First-principles data

Formula, Symmetry, Method, Result
orthorhombic Sr2ZnRuO5, Cmc21, DFT-r2SCAN, Ru quadrupolar coupling constant CQ (absolute value) 82.4 MHz; highest-frequency Ru NQR line 24.7 MHz
hexagonal La3CuAl3Ge2, P-62m, DFT-r2SCAN, Cu quadrupolar coupling constant CQ (absolute value) 4.16 MHz; highest-frequency Cu NQR line 2.08 MHz; electric field gradient (EFG) Vzz at aluminum nuclei 1.22 ×10²¹ V/m²; Al quadrupolar asymmetry parameter ηQ 0.52; Al quadrupolar coupling constant CQ (absolute value) 4.33 MHz; highest-frequency Al NQR line 1.24 MHz
monoclinic Tl2InGaBr4, P2/m, r²SCAN+rVV10, Ga quadrupolar coupling constant CQ (absolute value) 0.890 MHz; highest-frequency Ga NQR line 0.448 MHz
tetragonal MnZn2Ga, P4/mmm, DFT-r2SCAN, Zn quadrupolar coupling constant CQ (absolute value) 7.73 MHz; highest-frequency Zn NQR line 2.28 MHz; electric field gradient (EFG) Vzz at gallium nuclei 4.87 ×10²¹ V/m²; Ga quadrupolar asymmetry parameter ηQ 0.00; Ga quadrupolar coupling constant CQ (absolute value) 20.1 MHz; highest-frequency Ga NQR line 10.1 MHz